DFT results

Calculations on a (001)-oriented orthorhombic Sr$_4$(CN$_2$)N$_2$ surface [Pnma] (Sr termination above Sr and N, from the bulk band edges) with HSE06 hybrid DFT yield an E$_{vac}$ − E$_{VBM}$ of 2.2 eV.